DFT results

Within DFT-r2SCAN, Au replacing Cu (Au(Cu)) (site 1 of 2) in rhombohedral Ag3Cu4 (space group R3) (1 in 16) is found to have an electronic density of states near the Fermi level (within about 0.4 eV) of 0.275 states/eV per atom.

Hf replacing Y (Hf(Y)) in monoclinic YWO4 (space group C2/c) (1 in 4) was studied in DFT-r2SCAN, where its electronic density of states near the Fermi level (within about 0.4 eV) equals 0.471 states/eV per atom.